Calculated properties

## CeSrO$_2$I (Cmcm)
r2SCAN+U results
hole mass (along b): 23 m_e
hole mass (along c): 25 m_e
hole mass (along a): 45 m_e

## Mo3Cr3B4 (Amm2)
r²SCAN results
mean Bader charge (Mo): 0.67 e
mean Bader charge (Cr): 0.67 e
mean Bader charge (B): -1.00 e